Calculated properties

When an In atom (bonded to 5 O; 3.19 Å from the defect) at interstitial H (charge -1; as H on metal; nearest metals Zn at 1.7 Å, In at 1.8 Å, Ga at 2.9 Å, Zn at 3.0 Å and In at 3.2 Å) in amorphous form of InGaZnO4 is calculated with r2SCAN (remark: not checked against measurements; a learned potential made the glass; usually not the lowest form at this charge; includes a lasting rearrangement of the glass; without the cell's charged background, about 0.2 eV higher per unit of positive charge; with the core hole its sign may differ), the initial-state indium 1s core-electron binding energy minus its mean value in the film without defects is 0.58 eV and the ΔEB(In 1s, initial state) with respect to the same site in the defect-free cell is -0.24 eV.